DFT results

With HSE06, we obtain for an O atom (bonded to 1 Si at 1.66 Å and 2 Hf at 2.11 to 2.28 Å; 4.7 Å from the defect's centre; 0.4 Å into the amorphous SiO2 from the SiO2/HfO2 interface nearest the channel's upper face) at an O vacancy (charge 0; 0.5 Å into the amorphous SiO2 from the SiO2/HfO2 interface nearest the channel's upper face) in a stack of HfO2/SiO2 on Si(001) (remark: one small model of the interface) an intrinsic-atomic-orbital (IAO) charge of O (ground state) of -0.87 e.

Calculations on an O atom (bonded to 1 Zn at 1.94 Å, 1 Ga at 1.99 Å and 1 In at 2.10 Å; 2.8 Å from the defect's centre; 6.6 Å into the amorphous InGaZnO4 from the other interface) at an O vacancy with added 2 H (charge +4; 6.3 Å into the amorphous InGaZnO4 from the interface) in a stack of amorphous Al2O3 on amorphous InGaZnO4 with HSE06 (remark: one small model of the interface; includes a wider rearrangement of the stack; an unsure alignment; the passivant doesn't stay bonded at the defect) yield an intrinsic-atomic-orbital (IAO) charge of O (ground state) of -0.93 e.

Calculations on an O atom (bonded to 1 Zr at 1.90 Å and 1 Hf at 1.96 Å with an angle of 155°; 3.6 Å from the defect's centre; 1.3 Å into the amorphous Hf0.5Zr0.5O2 from the interface) at an O vacancy (charge 0; 2.7 Å into the amorphous Hf0.5Zr0.5O2 from the interface) in a stack of a-Hf0.5Zr0.5O2 on a-SiO2 with HSE06 (remark: one small model of the interface) yield an intrinsic-atomic-orbital (IAO) charge of O (ground state) of -0.73 e.

With HSE06, we obtain for an O atom (bonded to 1 W at 1.76 Å and 1 In at 2.25 Å with an angle of 146°; bonded to the added W; 0.6 Å into the bixbyite In2O3 from the interface) at W on In's site with added H (charge +4; at the interface) in a stack of amorphous Al2O3 layer on a bixbyite-structured In2O3(001) substrate (remark: one small model of the interface; includes a wider rearrangement of the stack) an intrinsic-atomic-orbital (IAO) charge of O (ground state) of -0.64 e.

With HSE06, we obtain for an O atom (bonded to 2 Al at 1.80 to 1.96 Å and 1 Ge at 1.89 Å; 2.1 Å from the defect's centre; 1.8 Å into the amorphous Al2O3 from the interface) at a Ge dangling bond (backed by three Ge) with added F (charge 0; 0.4 Å into the amorphous Al2O3 from the interface) in a stack of Al2O3 film on the Ge(001) substrate (remark: one small model of the interface; the defect has rebonded away from its first site) an intrinsic-atomic-orbital (IAO) charge of O (ground state) of -0.82 e.

Calculations on an O atom (bonded to 1 Ga at 1.86 Å, 2 Zn at 1.99 to 2.11 Å and 1 Hf at 2.31 Å; 2.9 Å from the defect's centre; 0.8 Å into the amorphous InGaZn4O7 from the interface) at an O vacancy with 2 N in place of 2 O beside it (charge +2; 0.8 Å into the amorphous InGaZn4O7 from the interface) in a stack of a-HfO2 on a-InGaZn4O7 with HSE06 (remark: one small model of the interface; includes a wider rearrangement of the stack; atoms move off their sites) yield an intrinsic-atomic-orbital (IAO) charge of O (ground state) of -1.07 e.

With HSE06, we obtain for an O atom (bonded to 1 H at 1.00 Å and 2 Ga at 1.89 to 1.95 Å; bonded to the added H; 3.3 Å into the amorphous InGaZnO4 from the interface) at interstitial H (charge +1; 4.0 Å into the amorphous InGaZnO4 from the interface) in a stack of a-HfO2 on a-InGaZnO4 (remark: one small model of the interface) an intrinsic-atomic-orbital (IAO) charge of O (ground state) of -0.72 e.

Calculations on an O atom (bonded to 1 Si at 1.61 Å and 1 Ga at 1.78 Å with an angle of 140°; 2.9 Å from the defect's centre; 1.2 Å into the amorphous SiO2 from the interface) at an N vacancy (charge +1; 0.6 Å into the GaN from the interface) in a stack of SiO2 layer on the (1-100) surface of GaN with HSE06 (remark: one small model of the interface; atoms move off their sites) yield an intrinsic-atomic-orbital (IAO) charge of O (ground state) of -0.86 e.